compound  space group  method  remark  carrier thermal conductivity LσT at 300 K calculated with PBEsol [W m⁻¹ K⁻¹]  B/G ratio  longitudinal sound velocity v_L [km s⁻¹]  speed of sound (transverse waves) [km s⁻¹]  v_m [km s⁻¹]  Debye temp. [K]  κ_min [W m⁻¹ K⁻¹]
Co5Ni  P-62m  r²SCAN  metallic, and in good metals electrons carry most of the heat  280  2.60  6.13  3.09  3.47  470  1.4